Calculated properties

Compound  Symmetry  Case  Method  Remark  Surface energy [J/m²]
(112̄0) Ca₄Mg₃H₁₄ surface  No. 189  -  r2SCAN  -  0.7
(201) CsEuYF₇ surface  No. 8  -  r²SCAN+rVV10  -  0.6
Fr3(TeO3)I  P3  (01-11) surface  r2SCAN  -  0.1
(102) ThCr2Si2-type BaPd₂As₂ surface  No. 139  -  r2SCAN  -  0.6
(001) Li₂Ca₂NdYF₁₂ surface  No. 5  -  r2SCAN  -  0.7
Th2Mn2In  Cmmm  (041) surface  r2SCAN  -  1.2
(201) LiNi₂Fe₃O₄(BO₃)₂ surface  No. 55  -  r²SCAN+U  -  0.9
LuTa7O19  P-6c2  (10-12) surface  r2SCAN  -  1.2
MgAlBO4  Pnma  (010) surface  r²SCAN+rVV10  -  1.7
(202̄3) WRe₂C₂ surface  No. 194  -  r2SCAN  -  3.8
TmFePd6  P4/mmm  (100) surface  r2SCAN  -  1.7
Cu4I3Br  Pm  (102) surface  r2SCAN  perhaps lowered by a distortion  0.0
(001) CaBe₅P₄ surface  No. 14  -  r2SCAN  -  0.5
(100) Mn₂TiSi surface  No. 139  -  r2SCAN  -  2.0
Zr3O  R-3c  (11-26) surface  r2SCAN  -  2.0
epsilon-Fe2N  P-31m  (21-31) surface  r2SCAN  -  1.3